First-principles data

TiAgAuGa [P4/nmm, No. 129]
functional: MACE-MPA-0 (machine-learned potential)
transverse speed of sound in a polycrystal: 1.434 km/s
elastic Debye temperature: 187.8 K

Nb8Fe2PdSb4 [C2, No. 5], Mo incorporated on the Nb sublattice (Mo_Nb), 1-in-16 replacement
functional: r2SCAN+SOC
remark: doubtful: it includes the strain energy of another functional's geometry
substitution energy: 0.72 eV

Si3C2Ge [P-4m2], neutral Ge vacancy, 48-atom cell, from the pure elements
functional: PET-MAD-S 1.6 (machine-learned potential)
formation energy: -1.31 eV

SrAg2SnS3Se [P1], neutral S interstitial, 32-atom cell, from the pure elements
functional: SevenNet-l3i5 (machine-learned potential)
formation energy: 0.87 eV

YSc4Al3N8 [R3m], As substituting for N (site 7 of 8), 12.5% As
functional: r²SCAN
lattice constant a: 3.137 Å
lattice constant c: 65.17 Å
mean distance from the doped site to its 6 nearest neighbours: 2.723 Å
change in volume per atom: 9.121 %

ZrCuSn(010) slab [Pnma, No. 62], 8.6 Å thick film
functional: OFR2
remark: doubtful: it includes the strain energy of another functional's geometry
surface energy: 1.56 J/m²

Sr2Cu [C2/m], neutral Cu vacancy, 36-atom cell, Cu-rich
functional: GGA-PBEsol
formation energy: 0.49 eV

In2GaAlSe6(010) slab [C2/c, No. 15], 8.2 Å thick film
functional: GGA-PBEsol
electron affinity: 5.12 eV

YFe2BSi(100) slab [I4mm, No. 107], 5.6 Å thick film
functional: HISS
work function: 3.82 eV

Mn2VS4 [C2/m, No. 12]
functional: HSE
net magnetic moment: 1.57 μB per atom

LuCu2Si2 [I4/mmm, No. 139], neutral Cu antisite on the Si site (Cu_Si), calculated in a cell of 25 atoms
functional: r²SCAN
mean outward shift of the defect site's first shell of neighbours: 0.016 Å
largest shift of a host atom: 0.040 Å

W2MoVO8 [Cmmm], (010) surface, 10.2 Å film
functional: r²SCAN
remark: doubtful
net magnetic moment: 0.02 μB per atom

LiSrBO3 [P21/c, No. 14], Si incorporated on the B sublattice (Si_B), 1-in-4 replacement
functional: r²SCAN
substitution energy: 1.84 eV

silver indium selenide (AgInSe2) [R-3m, No. 166]
functional: HISS
calculated widest gap near the Fermi level: 0.688 eV
calculated gap between filled and empty levels: 0.688 eV
expt.: AgInSe2 (I-42d): band gap 1.18 eV

TiTaNb3 [P-1], neutral Ti vacancy, 30-atom cell, from the pure elements
functional: HSE
remark: doubtful: it includes the strain energy of another functional's geometry
formation energy: 3.09 eV

TaNb4Ga3(101) slab [I4/mcm, No. 140], 9.1 Å thick film
functional: r²SCAN
work function: 4.14 eV